Calculations on the gas-phase dissociative electron attachment e⁻ + SiH3(OEt) → SiH3⁻ + OEt with B2GP-PLYP-D3(BJ)//ωB97X-D3(BJ) (remark: not checked against measurements; a structure keeps a stray imaginary mode) yield a thermochemical threshold energy at 0 K of 3.45 eV.
Calculations on electron-attachment-induced CO loss from gas-phase Co(SiH₃)(CO)₃ giving Co(SiH₃)(CO)₂⁻ with ωB97M-V//ωB97X-D3(BJ) (remark: not checked against measurements; the double hybrid and the other functionals disagree) yield a thermochemical threshold energy at 0 K of -0.61 eV.
Calculations on the gas-phase dissociative ionization e⁻ + SbH2(SiMe3) → SbH(SiMe3) + H⁺ + 2 e⁻ with PBE0-D3(BJ)//ωB97X-D3(BJ) (remark: not checked against measurements) yield a thermochemical threshold energy at 0 K of 16.34 eV.
With r2SCAN-D4//ωB97X-D3(BJ), we obtain for the gas-phase dissociative ionization e⁻ + SiMeI → SiI⁺ + CH3 + 2 e⁻ (remark: not checked against measurements) a thermochemical threshold energy at 0 K of 10.12 eV.
With r2SCAN-D4//ωB97X-D3(BJ), we obtain for the gas-phase ion-pair formation e⁻ + Ga(CF3) → Ga⁺ + CF3⁻ + e⁻ (remark: not checked against measurements) a thermochemical threshold energy at 0 K of 7.24 eV.
Calculations on the gas-phase ion-pair formation e⁻ + YEtCl2 → YCl2⁻ + C2H5⁺ + e⁻ with ωB97M-V//ωB97X-D3(BJ) (remark: not checked against measurements) yield a thermochemical threshold energy at 0 K of 9.26 eV.
Calculations on the gas-phase dissociative ionization e⁻ + InMe(NH3) → InMe⁺ + NH3 + 2 e⁻ with B2GP-PLYP-D3(BJ)//ωB97X-D3(BJ) (remark: not checked against measurements) yield a thermochemical threshold energy at 0 K of 7.64 eV.
Calculations on the gas-phase dissociative ionization e⁻ + SnHMe3 → SnMe3⁺ + H + 2 e⁻ with CCSD(T)//ωB97X-D3(BJ) (remark: not checked against measurements) yield a thermochemical threshold energy at 0 K of 9.63 eV.
Calculations on the gas-phase dissociative electron attachment e⁻ + InMe2I → InMeI + CH3⁻ with PBE0-D3(BJ)//ωB97X-D3(BJ) (remark: not checked against measurements) yield a thermochemical threshold energy at 0 K of 2.59 eV.
Calculations on the gas-phase dissociative electron attachment e⁻ + TiCl3(NMe2) → TiCl3⁻ + NMe2 with PBE0-D3(BJ)//ωB97X-D3(BJ) (remark: not checked against measurements) yield a thermochemical threshold energy at 0 K of 0.96 eV.
Calculations on the gas-phase DI channel e⁻ + SFBr → 2e⁻ + SF⁺ + Br with B2GP-PLYP-D3(BJ)//ωB97X-D3(BJ) (remark: not checked against measurements) yield a thermochemical threshold energy at 0 K of 12.25 eV.
With CCSD(T)//ωB97X-D3(BJ), we obtain for the gas-phase dissociative ionization e⁻ + C2H5Cl → CH2Cl⁺ + CH3 + 2 e⁻ (parent molecule: chloroethane) a thermochemical threshold energy at 0 K of 12.46 eV.
Calculations on the gas-phase dissociative ionization e⁻ + SnMe(SiH3) → Sn(SiH3)⁺ + CH3 + 2 e⁻ with r2SCAN-D4//ωB97X-D3(BJ) (remark: not checked against measurements) yield a thermochemical threshold energy at 0 K of 9.35 eV.
With ωB97M-V//ωB97X-D3(BJ), we obtain for gas-phase negative ion formation via e⁻ + Hf(O)H → HfH + O⁻ (remark: not checked against measurements) a thermochemical threshold energy at 0 K of 6.14 eV.
Calculations on the gas-phase dissociative electron attachment e⁻ + BMe(NH2) → B(NH2) + CH3⁻ with ωB97M-V//ωB97X-D3(BJ) (remark: not checked against measurements) yield a thermochemical threshold energy at 0 K of 2.79 eV.
Calculations on the gas-phase dissociative electron attachment e⁻ + RuMeF3 → RuF3⁻ + CH3 with B2GP-PLYP-D3(BJ)//ωB97X-D3(BJ) (remark: not checked against measurements; a ground state's spin is unsure) yield a thermochemical threshold energy at 0 K of -0.97 eV.
With r2SCAN-D4//ωB97X-D3(BJ), we obtain for the gas-phase DI channel e⁻ + GaCl₃(AsH₃) → 2e⁻ + GaCl₂(AsH₃)⁺ + Cl (remark: not checked against measurements) a thermochemical threshold energy at 0 K of 11.10 eV.
Calculations on the gas-phase electron-impact dissociative ionization e + Ni(CO)₃(NH₃) → Ni(CO)₂(NH₃)⁺ + CO + 2e with B2GP-PLYP-D3(BJ)//ωB97X-D3(BJ) (remark: not checked against measurements; the double hybrid and the other functionals disagree) yield a thermochemical threshold energy at 0 K of 9.80 eV.
With r2SCAN-D4//ωB97X-D3(BJ), we obtain for the gas-phase ion-pair formation e⁻ + CoI(CO) → Co(CO)⁺ + I⁻ + e⁻ (remark: not checked against measurements) a thermochemical threshold energy at 0 K of 7.74 eV.
With r2SCAN-D4//ωB97X-D3(BJ), we obtain for the gas-phase ion-pair formation e⁻ + MeOCH2CH2OMe → CH2OMe⁺ + CH2OMe⁻ (rearranged) + e⁻ (parent molecule: 1,2-dimethoxyethane) (remark: not checked against measurements) a thermochemical threshold energy at 0 K of 8.59 eV.
Calculations on the reaction AsFCl(g) + e⁻ → AsF⁺(g) + Cl⁻(g) + e⁻ with PBE0-D3(BJ)//ωB97X-D3(BJ) (remark: not checked against measurements) yield a thermochemical threshold energy at 0 K of 9.23 eV.
With r2SCAN-D4//ωB97X-D3(BJ), we obtain for the gas-phase dissociative ionization e⁻ + MoSF4 → MoF4 + S⁺ + 2 e⁻ (remark: not checked against measurements) a thermochemical threshold energy at 0 K of 14.62 eV.
Calculations on the gas-phase dissociative electron attachment e⁻ + MoO2Cl2(NMe3) → MoO2Cl(NMe3)⁻ + Cl with r2SCAN-D4//ωB97X-D3(BJ) (remark: not checked against measurements; a ground state's spin is unsure) yield a thermochemical threshold energy at 0 K of 2.79 eV.
With r2SCAN-D4//ωB97X-D3(BJ), we obtain for the gas-phase dissociative ionization e⁻ + BH → B + H⁺ + 2 e⁻ (remark: not checked against measurements) a thermochemical threshold energy at 0 K of 16.90 eV.